First-principles data

crystal & symmetry & system & method & minimum Pt–O interatomic distance in charge state +5 [Å] & magnitude of the Pt displacement from its lattice site for defect charge +5 [Å] & minimum Pt–O interatomic distance in charge state +4 [Å] & magnitude of the Pt displacement from its lattice site for defect charge +4 [Å] & minimum Pt–O interatomic distance in charge state +1 [Å] & magnitude of the Pt displacement from its lattice site for defect charge +1 [Å] \\
\hline
Aurivillius-phase SrBi2Ta2O9 & Cmc21 & Pt dopant on a Ta site (PtTa) & r²SCAN & 1.87 & 0.14 & 1.88 & 0.13 & 1.86 & 0.10 \\